DFT results

Formula, Functional, Remark, Result
amorphous Si93Al7 oxynitride with 35% N, r2SCAN+rVV10, a learned potential made the glass, specific heat capacity in the harmonic approximation at 100 K 0.218 kJ/(kg K); specific heat capacity in the harmonic approximation at 150 K 0.372 kJ/(kg K); specific heat capacity in the harmonic approximation at 200 K 0.507 kJ/(kg K); specific heat capacity in the harmonic approximation at 250 K 0.622 kJ/(kg K); specific heat capacity in the harmonic approximation at 300 K 0.720 kJ/(kg K); specific heat capacity in the harmonic approximation at 400 K 0.868 kJ/(kg K)
amorphous Nb94Ta6 oxide, r2SCAN+rVV10, a learned potential made the glass; the cells have voids, specific heat capacity in the harmonic approximation at 500 K 0.556 kJ/(kg K); specific heat capacity in the harmonic approximation at 600 K 0.577 kJ/(kg K)
a-Co4Ta, r2SCAN, a learned potential made the glass, specific heat capacity in the harmonic approximation at 500 K 0.292 kJ/(kg K); specific heat capacity in the harmonic approximation at 600 K 0.294 kJ/(kg K)
"melt-quenched amorphous Si–Zn–O (25.4 at.% Si, 11.9 at.% Zn and 62.7 at.% O)", r2SCAN+rVV10, a learned potential made the glass, specific heat capacity in the harmonic approximation at 100 K 0.260 kJ/(kg K); specific heat capacity in the harmonic approximation at 150 K 0.385 kJ/(kg K); specific heat capacity in the harmonic approximation at 200 K 0.487 kJ/(kg K); specific heat capacity in the harmonic approximation at 250 K 0.570 kJ/(kg K); specific heat capacity in the harmonic approximation at 300 K 0.639 kJ/(kg K); specific heat capacity in the harmonic approximation at 400 K 0.742 kJ/(kg K)
a-CoFeSiB (atomic ratio Co:Fe:Si:B = 53:27:8:12), r2SCAN, a learned potential made the glass, specific heat capacity in the harmonic approximation at 500 K 0.477 kJ/(kg K); specific heat capacity in the harmonic approximation at 600 K 0.484 kJ/(kg K)
melt-quenched amorphous GeTe (atomic ratio Ge:Te = 47:53), r2SCAN+rVV10, a learned potential made the glass, specific heat capacity in the harmonic approximation at 100 K 0.193 kJ/(kg K); specific heat capacity in the harmonic approximation at 150 K 0.218 kJ/(kg K); specific heat capacity in the harmonic approximation at 200 K 0.229 kJ/(kg K); specific heat capacity in the harmonic approximation at 250 K 0.235 kJ/(kg K); specific heat capacity in the harmonic approximation at 300 K 0.238 kJ/(kg K); specific heat capacity in the harmonic approximation at 400 K 0.241 kJ/(kg K)
melt-quenched amorphous AsSbTeSe (atomic ratio As:Sb:Te:Se = 17:13:26:44), r2SCAN+rVV10, a learned potential made the glass, specific heat capacity in the harmonic approximation at 500 K 0.255 kJ/(kg K); specific heat capacity in the harmonic approximation at 600 K 0.256 kJ/(kg K)
a-FeTaSi (atomic ratio Fe:Ta:Si = 64:20:16), r2SCAN, a learned potential made the glass; some cells are partly ordered, specific heat capacity in the harmonic approximation at 100 K 0.176 kJ/(kg K); specific heat capacity in the harmonic approximation at 150 K 0.236 kJ/(kg K); specific heat capacity in the harmonic approximation at 200 K 0.268 kJ/(kg K); specific heat capacity in the harmonic approximation at 250 K 0.287 kJ/(kg K); specific heat capacity in the harmonic approximation at 300 K 0.298 kJ/(kg K); specific heat capacity in the harmonic approximation at 400 K 0.309 kJ/(kg K)
a-MgFeZr (atomic ratio Mg:Fe:Zr = 45:36:19), r2SCAN, a learned potential made the glass; the alloy has partly unmixed, specific heat capacity in the harmonic approximation at 100 K 0.312 kJ/(kg K); specific heat capacity in the harmonic approximation at 150 K 0.402 kJ/(kg K); specific heat capacity in the harmonic approximation at 200 K 0.445 kJ/(kg K); specific heat capacity in the harmonic approximation at 250 K 0.468 kJ/(kg K); specific heat capacity in the harmonic approximation at 300 K 0.482 kJ/(kg K); specific heat capacity in the harmonic approximation at 400 K 0.496 kJ/(kg K)
melt-quenched amorphous GeTeS (atomic ratio Ge:Te:S = 15:15:70), r2SCAN+rVV10, a learned potential made the glass, specific heat capacity in the harmonic approximation at 100 K 0.265 kJ/(kg K); specific heat capacity in the harmonic approximation at 150 K 0.336 kJ/(kg K); specific heat capacity in the harmonic approximation at 200 K 0.380 kJ/(kg K); specific heat capacity in the harmonic approximation at 250 K 0.408 kJ/(kg K); specific heat capacity in the harmonic approximation at 300 K 0.426 kJ/(kg K); specific heat capacity in the harmonic approximation at 400 K 0.445 kJ/(kg K)
"melt-quenched amorphous Hf–Nb–O (20.8 at.% Hf, 10.7 at.% Nb and 68.5 at.% O)", r2SCAN+rVV10, a learned potential made the glass, specific heat capacity in the harmonic approximation at 500 K 0.381 kJ/(kg K); specific heat capacity in the harmonic approximation at 600 K 0.394 kJ/(kg K)
amorphous SiO2, r2SCAN+rVV10, a learned potential made the glass, specific heat capacity in the harmonic approximation at 100 K 0.254 kJ/(kg K); specific heat capacity in the harmonic approximation at 150 K 0.404 kJ/(kg K); specific heat capacity in the harmonic approximation at 200 K 0.532 kJ/(kg K); specific heat capacity in the harmonic approximation at 250 K 0.639 kJ/(kg K); specific heat capacity in the harmonic approximation at 300 K 0.731 kJ/(kg K); specific heat capacity in the harmonic approximation at 400 K 0.871 kJ/(kg K)
melt-quenched amorphous GeTe (atomic ratio Ge:Te = 26:74), r2SCAN+rVV10, a learned potential made the glass, specific heat capacity in the harmonic approximation at 100 K 0.177 kJ/(kg K); specific heat capacity in the harmonic approximation at 150 K 0.198 kJ/(kg K); specific heat capacity in the harmonic approximation at 200 K 0.207 kJ/(kg K); specific heat capacity in the harmonic approximation at 250 K 0.211 kJ/(kg K); specific heat capacity in the harmonic approximation at 300 K 0.214 kJ/(kg K); specific heat capacity in the harmonic approximation at 400 K 0.217 kJ/(kg K)
a-NiAlTa (atomic ratio Ni:Al:Ta = 63:29:8), r2SCAN, a learned potential made the glass; some cells are partly ordered, specific heat capacity in the harmonic approximation at 100 K 0.215 kJ/(kg K); specific heat capacity in the harmonic approximation at 150 K 0.296 kJ/(kg K); specific heat capacity in the harmonic approximation at 200 K 0.340 kJ/(kg K); specific heat capacity in the harmonic approximation at 250 K 0.365 kJ/(kg K); specific heat capacity in the harmonic approximation at 300 K 0.380 kJ/(kg K); specific heat capacity in the harmonic approximation at 400 K 0.397 kJ/(kg K)
a-FeSiB (atomic ratio Fe:Si:B = 80.2:8.6:11.2), r2SCAN, a learned potential made the glass, specific heat capacity in the harmonic approximation at 500 K 0.490 kJ/(kg K); specific heat capacity in the harmonic approximation at 600 K 0.498 kJ/(kg K)
amorphous As26Ge21Te43Se10, r2SCAN+rVV10, a learned potential made the glass, specific heat capacity in the harmonic approximation at 100 K 0.190 kJ/(kg K); specific heat capacity in the harmonic approximation at 150 K 0.221 kJ/(kg K); specific heat capacity in the harmonic approximation at 200 K 0.234 kJ/(kg K); specific heat capacity in the harmonic approximation at 250 K 0.242 kJ/(kg K); specific heat capacity in the harmonic approximation at 300 K 0.246 kJ/(kg K); specific heat capacity in the harmonic approximation at 400 K 0.250 kJ/(kg K)
melt-quenched amorphous AsSe (atomic ratio As:Se = 45:55), r2SCAN+rVV10, a learned potential made the glass, specific heat capacity in the harmonic approximation at 500 K 0.317 kJ/(kg K); specific heat capacity in the harmonic approximation at 600 K 0.319 kJ/(kg K)
"melt-quenched amorphous Si–Li–Y–O (25.9 at.% Si, 8 at.% Li, 4.2 at.% Y and 62 at.% O)", r2SCAN+rVV10, a learned potential made the glass, specific heat capacity in the harmonic approximation at 500 K 0.938 kJ/(kg K); specific heat capacity in the harmonic approximation at 600 K 0.993 kJ/(kg K)
melt-quenched amorphous GaSe (atomic ratio Ga:Se = 28:72), r2SCAN+rVV10, a learned potential made the glass, specific heat capacity in the harmonic approximation at 100 K 0.224 kJ/(kg K); specific heat capacity in the harmonic approximation at 150 K 0.269 kJ/(kg K); specific heat capacity in the harmonic approximation at 200 K 0.291 kJ/(kg K); specific heat capacity in the harmonic approximation at 250 K 0.303 kJ/(kg K); specific heat capacity in the harmonic approximation at 300 K 0.310 kJ/(kg K); specific heat capacity in the harmonic approximation at 400 K 0.317 kJ/(kg K)
amorphous Ta76Bi24 oxide, r2SCAN+rVV10, a learned potential made the glass, specific heat capacity in the harmonic approximation at 100 K 0.129 kJ/(kg K); specific heat capacity in the harmonic approximation at 150 K 0.182 kJ/(kg K); specific heat capacity in the harmonic approximation at 200 K 0.222 kJ/(kg K); specific heat capacity in the harmonic approximation at 250 K 0.253 kJ/(kg K); specific heat capacity in the harmonic approximation at 300 K 0.275 kJ/(kg K); specific heat capacity in the harmonic approximation at 400 K 0.305 kJ/(kg K)
amorphous Zn40In28Hf18Ge14 oxide, r2SCAN+rVV10, a learned potential made the glass, specific heat capacity in the harmonic approximation at 500 K 0.447 kJ/(kg K); specific heat capacity in the harmonic approximation at 600 K 0.460 kJ/(kg K)
"melt-quenched amorphous Si–Ti–Al–O (26.7 at.% Si, 4.4 at.% Ti, 2.7 at.% Al and 66.2 at.% O)", r2SCAN+rVV10, a learned potential made the glass, specific heat capacity in the harmonic approximation at 500 K 0.946 kJ/(kg K); specific heat capacity in the harmonic approximation at 600 K 1.01 kJ/(kg K)
amorphous As35Ge23In10Se32, r2SCAN+rVV10, a learned potential made the glass, specific heat capacity in the harmonic approximation at 100 K 0.216 kJ/(kg K); specific heat capacity in the harmonic approximation at 150 K 0.260 kJ/(kg K); specific heat capacity in the harmonic approximation at 200 K 0.280 kJ/(kg K); specific heat capacity in the harmonic approximation at 250 K 0.291 kJ/(kg K); specific heat capacity in the harmonic approximation at 300 K 0.297 kJ/(kg K); specific heat capacity in the harmonic approximation at 400 K 0.304 kJ/(kg K)
"melt-quenched amorphous Hf–Al–La–O (22.1 at.% Hf, 9.6 at.% Al, 3.9 at.% La and 64.4 at.% O)", r2SCAN+rVV10, a learned potential made the glass, specific heat capacity in the harmonic approximation at 500 K 0.382 kJ/(kg K); specific heat capacity in the harmonic approximation at 600 K 0.396 kJ/(kg K)
a-CoFeB (atomic ratio Co:Fe:B = 65:5:30), r2SCAN, a learned potential made the glass, specific heat capacity in the harmonic approximation at 100 K 0.217 kJ/(kg K); specific heat capacity in the harmonic approximation at 150 K 0.322 kJ/(kg K); specific heat capacity in the harmonic approximation at 200 K 0.390 kJ/(kg K); specific heat capacity in the harmonic approximation at 250 K 0.436 kJ/(kg K); specific heat capacity in the harmonic approximation at 300 K 0.467 kJ/(kg K); specific heat capacity in the harmonic approximation at 400 K 0.504 kJ/(kg K)
melt-quenched amorphous SiTeSeS (atomic ratio Si:Te:Se:S = 18:15:39:28), r2SCAN+rVV10, a learned potential made the glass, specific heat capacity in the harmonic approximation at 100 K 0.231 kJ/(kg K); specific heat capacity in the harmonic approximation at 150 K 0.282 kJ/(kg K); specific heat capacity in the harmonic approximation at 200 K 0.314 kJ/(kg K); specific heat capacity in the harmonic approximation at 250 K 0.335 kJ/(kg K); specific heat capacity in the harmonic approximation at 300 K 0.349 kJ/(kg K); specific heat capacity in the harmonic approximation at 400 K 0.365 kJ/(kg K)
a-WMg (atomic ratio W:Mg = 71:29), r2SCAN, a learned potential made the glass; the alloy has partly unmixed; some cells are partly ordered, specific heat capacity in the harmonic approximation at 100 K 0.118 kJ/(kg K); specific heat capacity in the harmonic approximation at 150 K 0.146 kJ/(kg K); specific heat capacity in the harmonic approximation at 200 K 0.160 kJ/(kg K); specific heat capacity in the harmonic approximation at 250 K 0.167 kJ/(kg K); specific heat capacity in the harmonic approximation at 300 K 0.171 kJ/(kg K); specific heat capacity in the harmonic approximation at 400 K 0.175 kJ/(kg K)
"melt-quenched amorphous Si–B–Ti–O (20.7 at.% Si, 10.9 at.% B, 3.5 at.% Ti and 64.9 at.% O)", r2SCAN+rVV10, a learned potential made the glass; the cells have voids, specific heat capacity in the harmonic approximation at 500 K 1.00 kJ/(kg K); specific heat capacity in the harmonic approximation at 600 K 1.07 kJ/(kg K)
amorphous Sb27As17Si12Se44, r2SCAN+rVV10, a learned potential made the glass, specific heat capacity in the harmonic approximation at 100 K 0.203 kJ/(kg K); specific heat capacity in the harmonic approximation at 150 K 0.240 kJ/(kg K); specific heat capacity in the harmonic approximation at 200 K 0.260 kJ/(kg K); specific heat capacity in the harmonic approximation at 250 K 0.272 kJ/(kg K); specific heat capacity in the harmonic approximation at 300 K 0.279 kJ/(kg K); specific heat capacity in the harmonic approximation at 400 K 0.287 kJ/(kg K)
melt-quenched amorphous AsSe (atomic ratio As:Se = 42:58), r2SCAN+rVV10, a learned potential made the glass, specific heat capacity in the harmonic approximation at 100 K 0.225 kJ/(kg K); specific heat capacity in the harmonic approximation at 150 K 0.269 kJ/(kg K); specific heat capacity in the harmonic approximation at 200 K 0.289 kJ/(kg K); specific heat capacity in the harmonic approximation at 250 K 0.300 kJ/(kg K); specific heat capacity in the harmonic approximation at 300 K 0.307 kJ/(kg K); specific heat capacity in the harmonic approximation at 400 K 0.314 kJ/(kg K)
"melt-quenched amorphous Ti–Sc–Zr–O (28.8 at.% Ti, 3.4 at.% Sc, 1.7 at.% Zr and 66.1 at.% O)", r2SCAN+rVV10, a learned potential made the glass, specific heat capacity in the harmonic approximation at 100 K 0.233 kJ/(kg K); specific heat capacity in the harmonic approximation at 150 K 0.384 kJ/(kg K); specific heat capacity in the harmonic approximation at 200 K 0.505 kJ/(kg K); specific heat capacity in the harmonic approximation at 250 K 0.597 kJ/(kg K); specific heat capacity in the harmonic approximation at 300 K 0.664 kJ/(kg K); specific heat capacity in the harmonic approximation at 400 K 0.750 kJ/(kg K)
"melt-quenched amorphous Al–B–Si–O–N (23.7 at.% Al, 11.4 at.% B, 8.8 at.% Si, 28.1 at.% O and 28.1 at.% N)", r2SCAN+rVV10, a learned potential made the glass, specific heat capacity in the harmonic approximation at 100 K 0.213 kJ/(kg K); specific heat capacity in the harmonic approximation at 150 K 0.382 kJ/(kg K); specific heat capacity in the harmonic approximation at 200 K 0.537 kJ/(kg K); specific heat capacity in the harmonic approximation at 250 K 0.670 kJ/(kg K); specific heat capacity in the harmonic approximation at 300 K 0.781 kJ/(kg K); specific heat capacity in the harmonic approximation at 400 K 0.944 kJ/(kg K)